{"formula": "Cs3RbAg2P2", "sg": "Pm", "xc": "r2SCAN", "⟨d⟩ from the Ag site to its 2 NNs [Å]": 2.448}